We ran B3LYP-D4/C-PCM on the first transition state in the aqueous cleavage of the Si-Si bond of SiH(SiH$_3$)$_2$-SiH$_3$ (a cluster model of silicon) by water (6 further explicit waters, in pure water, associative path; at this point: Si-O forms and 2 H transfers) and found that its Si-Si distance (bond to the leaving group) is 2.343 Å, its magnitude of the imaginary frequency is 560 cm-1, its Si-O distance (forming bond) is 1.949 Å and its angle between the forming bond and the bond to the leaving group is 95 degrees.

When the gas-phase oxidative addition Ru(Me-amd)2(CO) + Si2H6 → Ru(Me-amd)2(SiH3)2(CO) (Me-amd: N,N'-dimethylacetamidinate) is calculated with ωB97X-D3(BJ) (remark: a species has a lower, rearranged form; the bond is only partly broken in the product), the Si-Si distance (broken bond, in the product) is 2.66 Å, the Si-Si Mayer bond order (broken bond, in the product) is 0.32, the Ru-Si distance (shorter new bond in the product) is 2.38 Å, the Ru-Si Mayer bond order (shorter new bond in the product) is 0.80, the Ru-Si distance (longer new bond in the product) is 2.41 Å and the Ru-Si Mayer bond order (longer new bond in the product) is 0.71.

We ran B3LYP-D4/C-PCM on the second saddle point on the aqueous HF$_2$⁻ cleavage path of the Si-Si bond of Si(SiH$_3$)(OH)$_2$-SiH$_3$ (cluster model of silicon) (6 further explicit waters, etchant at 1 mol/L, associative path; at this point: Si-Si breaks) and found that its Si-Si distance (bond to the leaving group) is 3.260 Å and its magnitude of the imaginary frequency is 63 cm-1.

When the SiH(SiH$_3$)$_2$-SiH$_3$ silicon model cluster at the second transition state of aqueous H$_2$O$_2$ oxidation of its Si-Si bond (2 further explicit waters, etchant at 1 mol/L, multistep oxidation; at this point: Si-O forms, Si-Si breaks, O-O breaks and H transfer) is calculated with B3LYP-D4/C-PCM, the Si-Si distance (bond to the leaving group) is 2.440 Å, the magnitude of the imaginary frequency is 477 cm-1, the Si-O distance (forming bond) is 2.572 Å and the angle between the forming bond and the bond to the leaving group is 42 degrees.

When the third transition state in the aqueous cleavage of the Si-Si bond of SiH3-SiH3 (a cluster model of silicon) by water (4 further explicit waters, in pure water, associative path; at this point: 2 H transfers) is calculated with B3LYP-D4/C-PCM, the Si-Si distance (bond to the leaving group) is 4.166 Å and the magnitude of the imaginary frequency is 47 cm-1.

When the intermediate in the aqueous cleavage of the Si-Si bond of SiF3-SiH2SiH3 (a cluster model of silicon) by HF (3 further explicit waters, etchant at 1 mol/L, associative path; at this point: adduct) is calculated with B3LYP-D4/C-PCM, the Si-Si distance (bond to the leaving group) is 2.342 Å.

We ran B3LYP-D4/C-PCM on the first transition state in the aqueous oxidation of the Si-Si bond of SiH(OH)-Si on an edge of a ten-atom cage cut from silicon and capped with H, as on a (100) face (a cluster model of silicon) by H2O2 with HCl (3 further explicit waters, etchant at 1 mol/L, its parts already together, multistep oxidation; at this point: Si-O forms and H transfer) and found that its Si-Si distance (bond to the leaving group) is 2.363 Å, its magnitude of the imaginary frequency is 473 cm-1, its Si-O distance (forming bond) is 1.951 Å and its angle between the forming bond and the bond to the leaving group is 88 degrees.

We ran B3LYP-D4/C-PCM on the second transition state in the aqueous cleavage of the Si-Si bond of SiF3-Si(SiH3)(GeH3)2 (a cluster model of SiGe) by water (3 further explicit waters, in pure water, associative path; at this point: Si-Si breaks and 2 H transfers) and found that its Si-Si distance (bond to the leaving group) is 3.239 Å and its magnitude of the imaginary frequency is 111 cm-1.

We ran B3LYP-D4/C-PCM on the second transition state in the aqueous cleavage of the Si-Si bond of Si(OSiH3)(SiH3)2-SiH3 (a cluster model of silicon under its native oxide) by HF2⁻ (3 further explicit waters, etchant at 1 mol/L, associative path; at this point: Si-Si breaks) and found that its Si-Si distance (bond to the leaving group) is 3.043 Å and its magnitude of the imaginary frequency is 68 cm-1.